We ran PBEsol ΔSCF on r2SCAN geometries on ruthenium at an interstitial site in 4H-SiC in P63mc (4H polytype, charge -2, atom: Ru with 4 C at 2.09 to 2.11 Å and 6 Si at 2.26 to 2.28 Å, part of the defect) (remark: such values missed their lab check, which had only other elements) and found that its Ru 3d binding energy minus that of ruthenium substituting for silicon in charge state 0 is -2.35 eV.